We ran HSE06 ΔSCF on r2SCAN geometries on a nitrogen substitutional on oxygen complexed with a magnesium substitutional on hafnium in ordered Hf0.5Zr0.5O2 (Pc, no. 7) (polar orthorhombic phase, Hf and Zr in alternate (001) planes, charge -1, on the O site with 2 Hf at 2.04 to 2.14 Å and 1 Zr at 2.17 Å, atom: O with 1 N at 1.52 Å, 1 Mg at 1.97 Å and 1 Zr at 2.12 Å, 1.5 Å from the defect) (remark: such values missed their lab check) and found that its oxygen 1s core-electron binding energy minus its value at the same site in the defect-free lattice is 1.08 eV and its O 1s XPS chemical shift vs. the mean of all oxygen sites in the defect-free crystal is 0.84 eV. When a Zn atom (bonded to 4 O at 1.89 to 2.04 Å) in amorphous In-Ga-Zn oxide (In:Ga:Zn = 1:1:4) (defect-free, quenched sample 3) is calculated with LAK on r2SCAN geometries (remark: such values missed their lab check; a learned potential made the glass), the C_Q (e²qQ/h) of ⁶⁷Zn is -25.1 MHz. When the etch step *IrO + *O → IrO2(g) (the Ir is an adatom, and takes O from the terrace) on Ir(111) with 8.8 O per nm² on its terrace (1.02 nm² cell) is calculated with r2SCAN+rVV10, the interatomic Ir-O distance in the activated complex (bond made by the reaction) is 2.51 Å, the Ir–O distance at the saddle point, shorter of two bonds broken by the reaction is 2.43 Å, the Ir–O distance at the saddle point, longer of two bonds broken by the reaction is 3.57 Å and the lower bound on the imaginary-mode wavenumber of the transition state is 248 1/cm. When a zero-bias MIM junction of FE Hf0.5Zr0.5O2(001) (Pca2_1) with W(110) on both sides (film: ordered alloy of 8 cation planes, electrodes: bcc W strained to the film, interfaces: abrupt, single domain, P reference: cubic fluorite, added N at top interface: 1/2 per outermost cation, P direction: toward top interface) is calculated with LDA on r2SCAN+rVV10 geometries (remark: not checked against measurements; includes any change in the interface's reconstruction), the uncorrected N incorporation energy at the stoichiometric interface, referenced to N2 at 0 K is -2.50 eV per N added. We ran ωB97M-V//ωB97X-D3(BJ) on the gas-phase ligand exchange SiH2I2 + Al(CH3)3 → SiHI2CH3 + AlH(CH3)2 (remark: not checked against measurements) and found that its enthalpy of activation at 298 K (singlet pathway, from separated reactants) is 63.7 kJ/mol. When the antipolar Pbca phase of ZrO2 with uncompensated oxygen vacancies at 3.12% of the oxygen sites (Zr32O62 supercell, cell shape and volume relaxed to zero stress) is calculated with r2SCAN+rVV10 (remark: not checked against measurements), the shortest axis of the pseudocubic unit cell is 5.033 Å, the bpc (apc ≤ bpc ≤ cpc) is 5.064 Å and the pseudocubic long-axis length is 5.261 Å. When the reaction In* + 3 F* + SiBr4(g) → In vacancy + InF2Br(g) + SiFBr3(g) at a top In atom (originally bonded to 3 O and 3 F) on F-terminated bixbyite In2O3(111) (3.4 F nm⁻²) (1.78 nm² surface cell) is calculated with ωB97M-V//r2SCAN+rVV10 (remark: r2SCAN+rVV10 missed its lab check on which materials etch), the overall energy of reaction per atom etched is 5.24 eV. When atomic H surface species on the Si-terminated (111) face of CoSi2 is calculated with RPBE//rev-vdW-DF2 (remark: the same calculation in rev-vdW-DF2 missed its lab check), the ΔE_form, H2(g) reference is -0.27 eV. When the F dopant at the O site of amorphous Ga-Zn-O with cation ratio Ga:Zn = 1:1 (O site, originally CN = 4 with r(Ga–O) = 1.92, 1.96 Å and r(Zn–O) = 2.00, 2.21 Å) is calculated with r²SCAN (remark: a learned potential made the glass; not checked against measurements; one site in one model), the O vacancy filling energy relative to ½F2 (q = 0 empty, q = +1 filled, EF at the CBM, negative if exothermic) is -4.96 eV and the O vacancy filling energy relative to ½F2 (q = +2 empty, q = +1 filled, EF at the CBM, negative if exothermic) is -5.29 eV. We ran r2SCAN+rVV10 on the reaction HfCpCl3 → C5H4Cl3Hf* + H* (by C-H scission; HfCpCl3 = trichloro(cyclopentadienyl)hafnium) on clean (0001) facet of Ru (1.01 nm² supercell) and found that its C–H separation at the saddle point for the bond that breaks is 1.53 Å, its lower limit on the imaginary-mode wavenumber at the TS is 932 1/cm and its ΔE_ZPE of the transition state with respect to the isolated reactants is -0.20 eV. We ran optB88-vdW//rev-vdW-DF2 on the CH3C(CH2)NH2 adsorbate on Co(0001) (remark: the same calculation in rev-vdW-DF2 missed its lab check on binding energies) and found that its adsorption Gibbs free energy ΔG_ads(T, p) at T = 200 °C and p = 10 Pa, harmonic approximation is -0.04 eV, its adsorption Gibbs free energy ΔG_ads(T, p) at T = 300 °C and p = 10 Pa, harmonic approximation is 0.25 eV and its adsorption Gibbs free energy ΔG_ads(T, p) at T = 400 °C and p = 10 Pa, harmonic approximation is 0.54 eV. We ran r2SCAN+rVV10 on the 180° domain wall on (010) in polar orthorhombic (Pca21) ZrO2 (with the tetragonal pattern kept and the polar layers in register, strained across the polar axis by +3% along a and 0% along b) and found that its avg. Zr bond length, mid-domain is 2.177 Å, its mean bond distance around Zr atoms at the domain wall is 2.199 Å and its average bond distance around Zr in the transition state of domain-wall migration is 2.265 Å. When 3C-SiC (F-43m) with Al on 3.7% of the C sites (1.8×10²¹ cm⁻³) (periodic array of neutral dopants, at the undoped r2SCAN lattice, no spin-orbit coupling) is calculated with HSE06 on r2SCAN geometries (remark: not checked against measurements), the calculated host bandgap before doping is 2.224 eV. When an O atom (bonded to 2 Ga and 1 Zn; 2.58 Å from the defect) at an O vacancy holding one H (charge -1; as H on metal; the missing O was bonded to 2 In and 1 Ga; nearest metals Ga at 1.6 Å, In at 2.1 Å, In at 2.7 Å, Ga at 3.5 Å and Ga at 3.6 Å) in a-InGaZnO4 cooled at a rate of 270 × 10¹² K/s is calculated with LAK on r2SCAN geometries (remark: such values missed their lab check; a learned potential made the glass; it may ionize in a larger cell; metals trap two of the electrons, and in HSE06 such forms are almost never as stable as charge +1), the ¹⁷O quadrupole coupling constant (C_Q) is 5.17 MHz. When gaseous GeMe3 (name: trimethylgermanium) is calculated with binary-encounter-Bethe (BEB) theory on Hartree-Fock orbitals with an ωB97M-V threshold (remark: not checked against measurements), the Maxwellian electron-impact ionization rate coefficient at Te = 2 eV is 6.9e-16 m³/s, the Maxwellian electron-impact ionization rate coefficient at Te = 3 eV is 3.9e-15 m³/s, the Maxwellian electron-impact ionization rate coefficient at Te = 5 eV is 2.1e-14 m³/s and the Maxwellian electron-impact ionization rate coefficient at Te = 10 eV is 9.6e-14 m³/s. We ran DD-r2SCAN on a bismuth substitutional on silicon in beta-trisilicon tetranitride (P63/m, no. 176) (spin state with total moment 0 μB for defect charge -1 and 1 μB for defect charge -2) (remark: it has rearranged away from the named sites; such values missed their lab check) and found that its emission linewidth at 0 K for hole capture by the -2 charge state is 0.52 eV. We ran HSE06 on O on N's site next to interstitial H in Si2N2O (Cmc21) (charge +1, spin 1/2, about C1 symmetry, nucleus: O with 3 Si at 1.77 to 1.80 Å, part of the defect, 2.9 Å from the atom with the most spin) (remark: this charge is never the stable one) and found that its ¹⁷O hyperfine coupling (Axx + Ayy + Azz)/3 is -0.06 MHz, its anisotropic part b of the ¹⁷O hyperfine interaction (A∥ = a_iso + 2b) is -0.74 MHz, its quadrupolar coupling constant χ of oxygen-17 is 6.54 MHz, its quadrupolar asymmetry parameter ηQ is 0.06, its Voronoi spin population of the atom is 0.003 electrons and its site-projected net spin of p character (PAW sphere) is 0.002 electrons. When Be on Sn's site in rutile SnO2 (P42/mnm) is calculated with r²SCAN (remark: this charge state isn't settled), the d_min(Be–O), q = -2 is 1.66 Å and the distance of the Be atom from the lattice site, charge -2 is 0.63 Å. When NH* on Ni-terminated δ-Ni2Si(100) (b < a < c) (surface cell area 1.05 nm²) is calculated with rev-vdW-DF2, the work function for an areal density of 1.0 adsorbates per nm² is 4.68 eV, the layer-averaged Bader charge of the adsorbates at a surface density of 1.0 nm⁻² is -1.10 e, the work function for an areal density of 3.8 adsorbates per nm² is 4.26 eV, the layer-averaged Bader charge of the adsorbates at a surface density of 3.8 nm⁻² is -1.12 e, the work function for an areal density of 5.7 adsorbates per nm² is 3.95 eV and the layer-averaged Bader charge of the adsorbates at a surface density of 5.7 nm⁻² is -1.11 e. When the reaction O(surface) + F2(g) → 2 F(surface) + 1/2 O2(g) on initially pristine α-quartz SiO2(0001) siloxane surface in which 1.4 oxygen atoms per nm² have each been exchanged for 2 F (1.44 nm² surface cell) is calculated with RPBE//r2SCAN+rVV10 (remark: not checked against measurements), the mean reaction energy between zero coverage and this coverage is -4.75 eV. We ran PBEsol on rescaled r2SCAN geometries on B trapped at a vacancy of C in Ti2AlC (P63/mmc) (B next to 6 Ti) (remark: not checked against measurements) and found that its binding energy Eb between the vacancy and the B interstitial (zero-point vibrations omitted, positive if binding is favourable) is 1.91 eV and its zero-point-corrected vacancy binding energy E_bind of interstitial B (ZPE from r2SCAN, positive when binding is favorable) is 1.87 eV. We ran r2SCAN with HSE06 band edges on sodium in an interstitial position in zinc blende cadmium monosulfide (optimal growth conditions for doping, Na at -1.21 eV on a chemical-potential scale where the pure element is 0) (remark: a lower state may be missing; not checked against measurements) and found that its formation energy at the VBM for charge state +1 is -0.97 eV and its defect formation energy with EF halfway between the VBM and CBM is 0.09 eV. We ran PW6B95-D3(BJ)//ωB97X-D3(BJ) on the reactant complex of the gas-phase reaction WCl5 + Si(NH2)(OSiH3)3 → W(NH2)Cl4 + SiCl(OSiH3)3 (doublet; second reactant: a molecular model of an amino group on oxide; surface modeled: silicon oxynitride) (remark: not checked against measurements; strong spin-orbit coupling is left out) and found that its ΔH_298 with respect to the isolated reactants is -121.9 kJ/mol. When the gas-phase dissociative ionization e⁻ + TaI → Ta⁺ + I + 2 e⁻ is calculated with PBE0-D3(BJ)//ωB97X-D3(BJ) (remark: not checked against measurements; includes a large, rough spin-orbit shift; a ground state's spin is unsure; an atom's spin-orbit lowering may be too small), the minimum energy thermochemically required for the reaction at 0 K is 10.19 eV. We ran RPBE//rev-vdW-DF2 on SiHN(C(CH3)(NCH3))(CH3)* → SiN(C(CH3)(NCH3))(CH3)* + H* on the Co/Si-terminated CoSi(100) surface (remark: not checked against measurements) and found that its ΔrE for separately adsorbed species is 0.37 eV. We ran B2GP-PLYP-D3(BJ)//ωB97X-D3(BJ) on the gas-phase dissociative ionization e⁻ + GaMe2(OAc) → GaMe(OAc) + CH3⁺ + 2 e⁻ (remark: not checked against measurements) and found that its minimum energy thermochemically required for the reaction at 0 K is 13.07 eV. We ran ωB97M-V//r2SCAN+rVV10 on the reaction [C2H5S]* + HfCp(NMe2)3 → NMe2* + [C2H5S]Hf(C5H5)(NMe2)2 (HfCp(NMe2)3 = (cyclopentadienyl)tris(dimethylamido)hafnium) at a full inhibitor layer of ethanethiol (bound by EtSH + OH* → C2H5S* + H2O; 3.3 per nm²), less one molecule per cell, on a-HfO2 slab with 6.7 surface OH per nm² (1.19 nm² supercell) (remark: not checked against measurements; one patch of a glass that a learned potential made) and found that its adsorbed-product state energy with respect to the isolated reactants is -1.09 eV. When an isolated Rh adatom on Rh(111) with 0.25 ML O is calculated with RPBE (remark: the same calculation in r2SCAN+rVV10 missed its lab check on metal adatoms; the added element's arrangement is assumed), the adatom binding energy relative to the free atom (negative = bound) is -3.530 eV. When Al(CH3CH(CH2)CH3)2(hfac) adsorbed on Al-terminated θ-CuAl2(001) (hfac: hexafluoroacetylacetonate) is calculated with r2SCAN+rVV10//rev-vdW-DF2 (remark: the same calculation in rev-vdW-DF2 missed its lab check on binding energies), the adsorption Gibbs free energy ΔG_ads(T, p) at T = 200 °C and p = 10 Pa, harmonic approximation is -1.16 eV, the adsorption Gibbs free energy ΔG_ads(T, p) at T = 300 °C and p = 10 Pa, harmonic approximation is -0.82 eV and the adsorption Gibbs free energy ΔG_ads(T, p) at T = 400 °C and p = 10 Pa, harmonic approximation is -0.49 eV. We ran r2SCAN+rVV10//rev-vdW-DF2 on the reaction Mo(CH2CHCH2)Cp(CO)2* → Mo(CH2CHCH)Cp(CO)2* + H* on Mo(110) precovered with 1.7 CH2CHCH2 per nm² (surface cell area 1.75 nm²) (remark: the same calculation in rev-vdW-DF2 missed its lab check on clean surfaces' barriers; an adsorbed state may be short-lived) and found that its Ea from the adsorbed reactant is 0.49 eV. We ran r²SCAN on a vacancy on the silicon sublattice in lutetium monosilicide (Cmcm, no. 63) (remark: not checked against measurements; a lower path may exist) and found that its ΔVm along a is 18.7 Å3, its Vineyard prefactor for migration along a is 11 THz and its magnitude of the unstable-mode frequency at the saddle point along the a direction is 3.0 THz. When polar orthorhombic (Pca21) ZrO2 with Ce on 6.25% of the cation sites ((111) film, in-plane biaxial strain -3%, a single quasi-random Zr30Ce2O64 configuration, best (lowest) unconstrained path found for reversing P in 32 f.u.) is calculated with r2SCAN+rVV10 (remark: not checked against measurements; the path passes a structure below both polar states), the activation barrier for ferroelectric switching is 5.5 meV per formula unit.